hybrid DFT (HSE06) gives ordered Cd0.5Zn0.5PbO2 (Imm2) a calculated smallest direct gap of 2.522 eV.
r2SCAN+rVV10 predicts that CoI3 (C2/m) (-0.8% uniaxial strain along [010]) (remark: doubtful) has a mean electron effective mass of 1.26 electron masses.
MACE-MPA-0 (machine-learned potential) predicts that BaGa2GeO6 (R3) (R3 order with 33% unlike pairs) has a volume of 15.0 Å³ per atom.
DFT (r2SCAN) gives ordered Mg3Pd4Sb0.5As0.5 (P2/m) (+1% biaxial strain in the (001) plane, other dimensions held) a mean distance to the nearest neighbour of 2.721 Å, a shortest distance from As to its first shell of neighbours of 2.683 Å and a longest distance from As to its first shell of neighbours of 2.755 Å.
TASK gives ordered AlP0.2Sb0.8 (I-4) (at 4.5 GPa) (remark: doubtful) a mean electron effective mass of 0.31 electron masses.
DFT (r2SCAN) predicts that Sc2FeAlC (P4/mmm) has a formation energy of -0.41 eV per atom.
PBEsol+D3(BJ) predicts that Na2SrSe2 (P-3m1) (+1% biaxial strain in the (11-20) plane) has a calculated smallest direct gap of 2.418 eV.
r2SCAN-L gives SrIn2O4 (Ama2) (+0.75% biaxial strain in the (001) plane) a hole mass (harmonic mean over directions) of 1.288 m_e.
HSE12s gives Sc4InSeS2 (P2/m) a density of states within about 0.2 eV of the Fermi level of 0.409 states/eV per atom.
DFT (PBEsol) gives Y2Ga4AlBN8 (Amm2) a mean electron effective mass of 0.24 electron masses.
DFT (r2SCAN) predicts that CaY2Au2AgIn3 (Imm2) has a volume of 23.0 Å³ per atom.
DFT (PBEsol) gives CaIrGaSn (Cmc2_1) a bulk modulus of 81 GPa.